{"formula": "the reaction BHCl2* → BCl2* + H* on Mo(110)", "xc": "harmonic transition-state theory on r2SCAN+rVV10//rev-vdW-DF2", "remark": "the same calculation in rev-vdW-DF2 missed its lab check on barriers", "log10 of the forward rate constant in s⁻¹ at 200 °C": 9.6, "log10 of the forward rate constant in s⁻¹ at 300 °C": 10.3, "log10 of the forward rate constant in s⁻¹ at 400 °C": 10.8, "common logarithm of the rate constant of the back reaction in s⁻¹ per site, at 300 °C and unit coverages": 9.7, "log10 of the reactive sticking coefficient at 300 °C": 0.0}
{"formula": "elementary step RuCl2* + H* → RuCl* + HCl* on Ru(0001)", "xc": "harmonic transition-state theory on rev-vdW-DF2", "remark": "this method missed its lab check on barriers; only an estimate, as no saddle converged", "log10(kf/s⁻¹) at 200 °C, per site at unit coverages": -4.5, "log10(kf/s⁻¹) at 300 °C, per site at unit coverages": -1.0, "log10(kf/s⁻¹) at 400 °C, per site at unit coverages": 1.4, "common logarithm of the rate constant of the back reaction in s⁻¹ per site, at 300 °C and unit coverages": 11.9}
{"formula": "the reaction CH3OH* → CH3* + OH* on Ir(211)", "xc": "harmonic transition-state theory on RPBE//rev-vdW-DF2", "log10 of the forward rate constant in s⁻¹ at 200 °C": -3.4, "log10 of the forward rate constant in s⁻¹ at 300 °C": -0.6, "log10 of the forward rate constant in s⁻¹ at 400 °C": 1.4, "common logarithm of the rate constant of the back reaction in s⁻¹ per site, at 300 °C and unit coverages": -10.8, "log10 of the reactive sticking coefficient at 300 °C": -14.8}
{"formula": "surface reaction CH3NHCCH2_ads → CH2CNHCH2_ads + H_ads on single-crystal Rh(111)", "xc": "harmonic transition-state theory on rev-vdW-DF2", "remark": "this method missed its lab check on barriers", "log10 of the forward rate constant in s⁻¹ at 200 °C": 7.7, "log10 of the forward rate constant in s⁻¹ at 300 °C": 8.7, "log10 of the forward rate constant in s⁻¹ at 400 °C": 9.4, "common logarithm of the rate constant of the back reaction in s⁻¹ per site, at 300 °C and unit coverages": 6.8}